Ga5NP4 in I-4 by GFN1-xTB (tight binding) -> volume 20.4 Å³ per atom